DFT results

triclinic In4Sr2O7N in P1, two dopants in close proximity
functional: r²SCAN
closest separation of the N atom pair: 2.785 Å

triclinic Sc5CNCl7 in P-1, well-separated dopants
functional: r²SCAN
closest separation of the N atom pair: 4.808 Å

monoclinic In4Ca2O7N in Cm, two dopants in close proximity
functional: GGA-PBEsol
closest separation of the N atom pair: 1.535 Å

Li3Ta3O8N in P-1, close pair
functional: HSE
closest separation of the N atom pair: 1.581 Å

orthorhombic Sn2Sc4S7N in Immm, well-separated dopants
functional: GGA-PBEsol
closest separation of the N atom pair: 5.135 Å